Calculated properties

We ran HSE06 on r2SCAN geometries on an In atom (neighbours O at 2.08, 2.10 and 2.24 Å; H at 1.68 Å; nearest metal In at 3.37 Å; 1.68 Å from the defect) at an O vacancy with one H 2.4 Å away (charge 0; as H on metal; the missing O was bonded to 2 In and 1 Zn; the metals nearest to the vacant site are In at 1.9 Å, In at 2.3 Å, Zn at 2.4 Å, In at 3.2 Å and Zn at 3.3 Å) in amorphous InGaZnO4 of low density (5.53 g/cm³) (remark: a learned potential made the glass; this form is never the stable one in HSE06) and found that its integrated s spin density within the atom's PAW sphere is -0.005 electrons, its p-orbital spin population in the atom's PAW sphere is 0.003 electrons and its d component of the site-projected spin magnetisation (PAW sphere) is 0.005 electrons.